Computed values

Cs₂PdCdH₆ (space group Fm-3m, cubic) by r²SCAN + SOC -> valence-band spin splitting 0.00 meV, VB spin-splitting coefficient α 0.00 eV Å, spin splitting ΔCB 0.00 meV, coefficient α of the linear-in-k spin splitting in the conduction band 0.00 eV Å
La₂AsN (space group P2/c, monoclinic) by r²SCAN + SOC -> valence-band spin splitting 0.00 meV, VB spin-splitting coefficient α 0.00 eV Å, spin splitting ΔCB 0.00 meV, coefficient α of the linear-in-k spin splitting in the conduction band 0.00 eV Å
C₆H₁₂PN₃ (space group R3m, rhombohedral) by r²SCAN + SOC -> valence-band spin splitting 0.00 meV, spin splitting ΔCB 0.00 meV
C11H16Ag4I4N4 (space group P2/c) by r²SCAN + SOC -> valence-band spin splitting 0.00 meV, VB spin-splitting coefficient α 0.00 eV Å, spin splitting ΔCB 0.00 meV, coefficient α of the linear-in-k spin splitting in the conduction band 0.00 eV Å
Fr₂NaBiI₆ (space group Fm-3m, cubic) by r²SCAN + SOC -> valence-band spin splitting 0.00 meV, VB spin-splitting coefficient α 0.00 eV Å, spin splitting ΔCB 0.00 meV, coefficient α of the linear-in-k spin splitting in the conduction band 0.00 eV Å
C₅H₅AgN₂O₂ (space group P2₁/c, monoclinic) by r²SCAN + SOC -> valence-band spin splitting 0.00 meV, VB spin-splitting coefficient α 0.00 eV Å, spin splitting ΔCB 0.00 meV, coefficient α of the linear-in-k spin splitting in the conduction band 0.00 eV Å
strontium monofluorophosphate (space group P2₁/c, monoclinic) by r²SCAN + SOC -> valence-band spin splitting 0.00 meV, VB spin-splitting coefficient α 0.00 eV Å, spin splitting ΔCB 0.00 meV, coefficient α of the linear-in-k spin splitting in the conduction band 0.00 eV Å
ordered HfSe₁.₅S₀.₅ (space group Pmn2₁, orthorhombic) by r²SCAN + SOC -> valence-band spin splitting 0.00 meV, spin splitting ΔCB 2 meV
NaAlSiS₄ (space group Cmcm, orthorhombic) by r²SCAN + SOC -> valence-band spin splitting 0.00 meV, VB spin-splitting coefficient α 0.00 eV Å, spin splitting ΔCB 0.00 meV, coefficient α of the linear-in-k spin splitting in the conduction band 0.00 eV Å
SrB₂Br₈ (space group C2/c, monoclinic) by r²SCAN + SOC -> valence-band spin splitting 0.00 meV, VB spin-splitting coefficient α 0.00 eV Å, spin splitting ΔCB 0.00 meV, coefficient α of the linear-in-k spin splitting in the conduction band 0.00 eV Å
BaAgGaF₆ (space group P312, trigonal) by r²SCAN + SOC -> valence-band spin splitting 0.00 meV, spin splitting ΔCB 0.00 meV
Na₂BaNb₂O₇ (space group Imm2, orthorhombic) by r²SCAN + SOC -> valence-band spin splitting 0.00 meV, spin splitting ΔCB 11 meV, coefficient α of the linear-in-k spin splitting in the conduction band 0.17 eV Å